monoclinic Bi15 Mo1 Sb16 Te48 in Cm by r2SCAN+rVV10 → volume 33.7 Å³/atom
monoclinic Cu7 O12 Sn2 Tl2 in C2/m by r2SCAN+U+rVV10 → formation energy per atom -1.03 eV per atom
TiGe in Pnma, (211) surface by DFT (r2SCAN) → surface energy σ 1.39 J/m²
rhombohedral O26 Re2 Te5 Zn4 in R-3 by r2SCAN+rVV10 → density 6.20 g/cm³, E_coh per atom 4.28 eV per atom